Computed values

When the Σ5 (310)[001] symmetric tilt coincidence-site-lattice boundary in CsCl-type RuAl with Mo occupying the Al site (on an Al site at a distance of 0.9 Å from the grain boundary plane, 1 solute atom per 0.84 nm² of boundary) is calculated with r2SCAN meta-GGA (remark: not checked against measurements), the segregation energy E_seg (zero: solute substituting in bulk RuAl, negative: bound) is 0.81 eV.